{"compound": "Ni(C2H4)Cl(a) → NiCl(a) + C2H4(a) on the nickel (111) surface", "method": "r2SCAN+rVV10//rev-vdW-DF2", "remark": "the same calculation in rev-vdW-DF2 missed its lab check", "intrinsic activation energy of the surface step, from the adsorbed reactant [eV]": 0.42}
{"compound": "reaction RhCp(CO)2* → Rh(cyclo[CCHCHCHCH])(CO)2* + H* on Rh(211) precovered with 7.9 NH per nm²", "system": "1.78 nm² cell", "method": "r2SCAN+rVV10//rev-vdW-DF2", "remark": "the same calculation in rev-vdW-DF2 missed its lab check on clean surfaces' barriers; an adsorbate's ring lies on the surface, and has nearly left its metal; the barrier may be too low, as DFT didn't follow the whole path; DFT didn't follow the whole path; the saddle is mainly another motion than the bond's breaking; the slab's lower magnetic state isn't used", "intrinsic activation energy of the surface step, from the adsorbed reactant [eV]": 1.13}
{"compound": "dissociation of MoBr3* into MoBr2* and Br* on the Si-terminated Mo3Si(110) surface precovered with 17.7 Si atoms/nm²", "system": "1.35 nm² cell", "method": "RPBE//rev-vdW-DF2", "remark": "the surface itself rearranges; an adsorbed state may be short-lived; the search may have missed a lower arrangement of the layer", "intrinsic activation energy of the surface step, from the adsorbed reactant [eV]": 0.01}
{"compound": "Mo(HI)(NH)I* dissociation to Mo(NH)I* + HI* on β-Mo2N(001) (Mo/N termination)", "method": "RPBE//rev-vdW-DF2", "remark": "the program warned about an electronic state", "intrinsic activation energy of the surface step, from the adsorbed reactant [eV]": 0.06}
{"compound": "reaction MoH2Cp2* → MoHCp2* + H* on Mo(110) precovered with 11.4 O per nm²", "system": "1.75 nm² cell", "method": "rev-vdW-DF2", "remark": "this method missed its lab check on clean surfaces' barriers; an adsorbate's ring lies on the surface, and has nearly left its metal; the layer has a lower arrangement that the search missed; the barrier may be far too high, as the path may not begin at the reactant's lowest pose; the layer rearranges into a higher form than its reference, and a lower one may exist; only an estimate, as no saddle converged", "intrinsic activation energy of the surface step, from the adsorbed reactant [eV]": 0.76}
{"compound": "CoH(PF3)4(ads) → Co(PF3)4(ads) + H(ads) on CoSi2(111) (Si termination, Cl precoverage 5.4 nm⁻²)", "system": "1.49 nm² cell", "method": "optB88-vdW//rev-vdW-DF2", "remark": "the same calculation in rev-vdW-DF2 missed its lab check on clean surfaces' barriers; only an estimate, as no saddle converged", "intrinsic activation energy of the surface step, from the adsorbed reactant [eV]": 0.55, "transition-state level on the energy profile, with the gas-phase reactant as zero [eV]": -0.47, "difference in gas-referenced transition-state energy between the covered and clean surfaces (covered − clean) [eV]": -0.60}
{"compound": "bond scission in Al(CH3)2Cl* to give Al(CH3)Cl* and CH3* on Al-terminated Al3Ti(110) with a pre-existing F adlayer of 15.0 atoms per nm²", "system": "1.4 nm² cell", "method": "optB88-vdW//rev-vdW-DF2", "remark": "the same calculation in rev-vdW-DF2 missed its lab check on clean surfaces' barriers; the surface itself rearranges; the layer rearranges into a higher form than its reference, and a lower one may exist; the layer has a lower arrangement that the search missed; the barrier may be too high, as the path starts above the reactants' lowest state; may include a further rebuilding of the surface", "intrinsic activation energy of the surface step, from the adsorbed reactant [eV]": 1.46}
{"compound": "reaction Rh(CH2CHCH2)* → Rh* + CH2CHCH2* on Si-terminated MnP-type RhSi(011) (axes b < a < c) precovered with 15.2 Si per nm²", "system": "1.58 nm² cell", "method": "r2SCAN+rVV10//rev-vdW-DF2", "remark": "the same calculation in rev-vdW-DF2 missed its lab check on clean surfaces' barriers; the saddle has no imaginary mode on a rigid slab; the surface itself rearranges", "intrinsic activation energy of the surface step, from the adsorbed reactant [eV]": 0.82, "Ea,rev (from separately adsorbed products) [eV]": 0.91}